Computed values

With r²SCAN, we obtain for the (001) surface of MgAu3 [I4/mmm] a surface energy per unit area of 1.14 J/m^2.